First-principles data

## amorphous Si₃N₄ with 4.3 NH₂/nm² and 4.3 NH/nm² vs amorphous SiO₂ with 4.1 OH/nm², initial uptake of bis(acetylacetonato)dicarbonylruthenium with no inhibitor, precursor gas at 10 Pa
transition-state theory on r²SCAN+rVV10 (no better than guessing on published processes) results
remark: this method missed its lab check on sticking probabilities; first steps on ideal surfaces, not a film's selectivity; one patch of a glass that a learned potential made; the slab has a lower form; this approach missed its lab check on selectivity; uptake on Si3N4 may be too low; uptake on SiO2 is rough
log10 of the uptake rate on Si3N4 over that on SiO2 (250 °C): -0.3
log10 of the uptake rate on Si3N4 over that on SiO2 (350 °C): -0.5